DFT results

film of WC-type MoP(101̄0) on hexagonal AlN(101̄0) by r2SCAN+rVV10 (remark: this method failed a lab check: work of separation) => work of separation W_sep 1.70 J/m2
Ba2HfTiO6 [Fm-3m] by HSE06 => calculated band gap Eg 4.0 eV [lab value: BaHf0.5Ti0.5O3 (alloy, amorphous): optical gap = 4.6 eV (film, direct allowed transition fit, spectroscopic ellipsometry)]
tetragonal Ta₈CoSi₃ [P422] by r²SCAN => rigidity modulus 133 GPa, Young's modulus 333 GPa
hexagonal ZrW₂AlC₂ [P6₃/mmc] by r²SCAN => rigidity modulus 121 GPa, Young's modulus 310 GPa
1L SnO/NbN(100) by r2SCAN+rVV10 (remark: the sheet didn't stay whole) => work of adhesion W_adh for rigid separation 1.28 J/m2, interface distance d 2.80 Å, contact work function 3.16 eV, ΔE_vac on adding the sheet 0.389 eV
orthorhombic Hf₃P [Cmcm] by r²SCAN => rigidity modulus 72 GPa, Young's modulus 184 GPa
HfSe₂/SiH heterobilayer by r2SCAN+rVV10 => binding energy per unit area 8.68 meV/Å², interlayer separation 2.73 Å, interfacial dipole shift 0.0264 eV
cubic Li₂Se(110)/orthorhombic Zn₂SnO₄(001) [spinel (100)], lattice match 2 by r2SCAN+rVV10 with HSE06 band edges => VBM of Li₂Se relative to Zn₂SnO₄ 1.11 eV, CBM of Li₂Se relative to Zn₂SnO₄ 1.98 eV
film of antifluorite K₂Te(111) on rhombohedral Ba₃As₂O₈(0001) by r2SCAN+rVV10 => work of separation W_sep 0.734 J/m2, closest atomic contact across the interface 2.81 Å, interface dipole (ID) 1.01 eV
film of trigonal SnS₂(0001) on rhombohedral Bi₂GeTe₄(0001) by r2SCAN+rVV10 => work of separation W_sep 0.223 J/m2, closest atomic contact across the interface 3.54 Å, interface dipole (ID) 0.297 eV
cubic Fe₆P₂H [Fm3̄m] by r²SCAN => average volume per atom 11 Å3/atom
rock-salt LiI(100)/orthorhombic Na₃AgO₂(110) by r2SCAN+rVV10 with HSE06 band edges => VBM of LiI relative to Na₃AgO₂ -1.64 eV, CBM of LiI relative to Na₃AgO₂ 1.03 eV
cubic NaCl(100)/tetragonal SnO₂(100), lattice match 2 by r2SCAN+rVV10 with HSE06 band edges => VBM of NaCl relative to SnO₂ 0.548 eV, CBM of NaCl relative to SnO₂ 4.38 eV
P42/mnm MoO2(001) on Fd-3m Y2Ti2O7(100) by r2SCAN+rVV10 => closest atomic contact across the interface 2.01 Å, interface dipole (ID) -0.302 eV
Fm-3m AgCl(100) on Fm-3m CaS(100) by r2SCAN+rVV10 with HSE06 band edges => VBM of AgCl relative to CaS 0.0841 eV, CBM of AgCl relative to CaS -0.952 eV
Bi₂Te₃/phosphorene heterobilayer by r2SCAN+rVV10 => binding energy per unit area 16.7 meV/Å², interlayer separation 3.48 Å, interfacial dipole shift -0.0457 eV
tetragonal ZrO₂(001)/hexagonal BN(0001), lattice match 2 by r2SCAN+rVV10 with HSE06 band edges => VBM of ZrO₂ relative to BN -2.15 eV, CBM of ZrO₂ relative to BN -1.97 eV
cubic SrF₂(110)/tetragonal AlInAs₂(112) [zincblende (110)], lattice match 2 by r2SCAN+rVV10 with HSE06 band edges => VBM of SrF₂ relative to AlInAs₂ -5.68 eV, CBM of SrF₂ relative to AlInAs₂ 1.99 eV
In0.625Ga0.375As/In0.3125Al0.6875As0.5625Sb0.4375 on InP(001) by HSE06+SOC => CBM of In₀.₃₁₂₅Al₀.₆₈₇₅As₀.₅₆₂₅Sb₀.₄₃₇₅ relative to In₀.₆₂₅Ga₀.₃₇₅As 1.02 eV, VBM of In₀.₆₂₅Ga₀.₃₇₅As relative to In₀.₃₁₂₅Al₀.₆₈₇₅As₀.₅₆₂₅Sb₀.₄₃₇₅ -0.168 eV, calculated energy gap of In₀.₆₂₅Ga₀.₃₇₅As 0.536 eV, calculated energy gap of In₀.₃₁₂₅Al₀.₆₈₇₅As₀.₅₆₂₅Sb₀.₄₃₇₅ 1.38 eV
film of hexagonal PtSb(101̄0) on rock-salt MgO(100) by r2SCAN+rVV10 => closest atomic contact across the interface 3.01 Å, interface dipole (ID) 0.434 eV
film of hexagonal Ru(101̄1) on cubic C(110), lattice match 2 by r2SCAN+rVV10 (remark: this method failed a lab check: work of separation) => work of separation W_sep 5.34 J/m2
Pm-3m HfRu(100) on Fd-3m C(100), fit 2 by r2SCAN+rVV10 with HSE06 band edges (remark: this method failed a lab check: a barrier's change between two metals on one substrate) => φBn 4.68 eV, φBp 0.629 eV
film of orthorhombic ZrSi(010) on cubic CdSe(100) by r2SCAN+rVV10 => closest atomic contact across the interface 2.48 Å, interface dipole (ID) -1.40 eV
P63/mmc Ti3AlC2(0001) on F-43m GaAs(111)B by r2SCAN+rVV10 (remark: this method failed a lab check: work of separation) => work of separation W_sep 3.72 J/m2